La2AlGa (Amm2) by MS0 => electronic DOS in a window of about ±0.2 eV centered on the Fermi energy 0.841 states/eV per atom, average Fermi velocity 2.299 10⁵ m/s
hexagonal N2 Sc4 Se1 Sn1 (No. 187), lattice parameters set to Sc<sub>4</sub>SnC<sub>2</sub>Se values by PBEsol => electronic DOS in a window of about ±0.2 eV centered on the Fermi energy 0.386 states/eV per atom
orthorhombic Pd3 V1 (No. 69) by mBEEF => net spin moment 0.39 μB per atom
orthorhombic ordered LaRuSi<sub>0.5</sub>Ge<sub>0.5</sub> (No. 74) by PET-OMAD-S (machine-learned potential) => atomic volume 21.2 Å^3/atom